Crystal  Symmetry  Case  Method  Remark  Result
amorphous Ga2O3  -  O atom (bonded to 3 Ga; to 4 Ga without the defect; 2.88 Å from the defect) at interstitial H (charge -1; as H on metal; nearest metals Ga at 1.5 Å, Ga at 2.5 Å, Ga at 2.8 Å, Ga at 3.2 Å and Ga at 3.4 Å)  HSE06 on r2SCAN geometries  such values missed their lab check; a learned potential made the glass; usually not the lowest form at this charge  quadrupole coupling C_Q of ¹⁷O 5.11 MHz
an extra Co atom in amorphous As2Se3  -  charge +3, mean over cells' lowest sites  r2SCAN  a learned potential made the glass; charge or spin leaves the guest in some cells; the guest binds to a flaw of the glass in some cells  Bader charge of Co 0.65 e; net spin moment 1 μB
substitutional Ge on the Ni site in amorphous Ni50Ta50  -  average over sites  r2SCAN  not checked against measurements; a learned potential made the glass; only 2 sites gave a value; sites were chosen for an easy hop of the host's atom  binding energy to a neighbouring Ni vacancy (positive if they attract) 0.09 eV; barrier to hop into a neighbouring Ni vacancy 1.28 eV
wurtzite GaN  P63mc  B on Ga's site next to Be on Ga's site, charge 0, Cs symmetry, local vibrational mode: the 7th highest of 11, in a phonon gap  r2SCAN  its lab check passed, but had no case like this  harmonic wavenumber 452 cm-1; harmonic wavenumber (¹⁰B in place of ¹¹B at the defect's B) 456 cm-1
TiAl3  I4/mmm  free-standing (112) slab, 1.37 nm thick,, TiAl3-type structure, 6 atomic layers, 300 K, conduction along [1-10]  PBEsol on rescaled r2SCAN geometries  not checked against measurements; functionals differ widely on its moments  ballistic conductance per width 6.53 G₀/nm; ballistic conductance per cross-sectional area 0.369 ×10¹⁵ S/m²; ratio to the bulk's ballistic conductance per area 0.754; ratio to the bulk's conductivity (at the same constant relaxation time) 0.355
aqueous cleavage of the Si-Si bond of SiH(OH)-SiH2 in the ring SiH(OH)(SiH2)5 (a cluster model of amorphous silicon) by HF  -  3 extra explicit H2O, [etchant] = 1 M, associative pathway  LC-ωPBE-D3(BJ)/SMD//B3LYP-D4  this method missed its lab check  Gibbs energy of the product complex relative to the separated reactants (25 °C) -73.2 kJ/mol
gaseous RuCl2(CO)  -  name: carbonyldichlororuthenium  binary-encounter-Bethe (BEB) theory on G0W0 levels//ωB97X-D3(BJ)  not checked against measurements  electron-impact ionization rate coefficient (Maxwellian electrons, kT = 2 eV) 3.6e-16 m³/s; electron-impact ionization rate coefficient (Maxwellian electrons, kT = 3 eV) 3.1e-15 m³/s; electron-impact ionization rate coefficient (Maxwellian electrons, kT = 5 eV) 2.1e-14 m³/s; electron-impact ionization rate coefficient (Maxwellian electrons, kT = 10 eV) 1.1e-13 m³/s
clean Ge(001) 2×1  -  reaction SbH3(g) → SbH2* + H* (dissociative adsorption) at the two atoms of one dimer (bare Ge and bare Ge), in-plane supercell area 2.56 nm²  transition-state theory on RPBE//r2SCAN+rVV10  r2SCAN+rVV10 missed its lab check on barriers; a barrierless path may exist  log10 of the rate of crossing the barrier in s⁻¹ (from the gas at 1 Torr, per free site, 300 °C) -1.8; log10 of the rate of crossing the barrier in s⁻¹ (from the gas at 1 Torr, per free site, 400 °C) -1.1; log10 of the rate of crossing the barrier in s⁻¹ (from the gas at 1 Torr, per free site, 500 °C) -0.7